Computed values

The initial uptake of bis(ethylcyclopentadienyl)ruthenium after the inhibitor aniline (100 Pa; a full layer wherever it stays) on bare Ru(0001) surface relative to amorphous Al₂O₃ with 7.2 OH nm⁻² (precursor pressure of 10 Pa) was studied in transition-state theory on r2SCAN+rVV10 (no better than guessing on published processes) (remark: this method missed its lab check on sticking probabilities; first steps on ideal surfaces, not a film's selectivity; one patch of a glass that a learned potential made; the slab has a lower form; this approach missed its lab check on selectivity; uptake on Ru(0001) may be too high), where its log10(R_Ru(0001)/R_Al₂O₃) for uptake at 150 °C equals 17.6.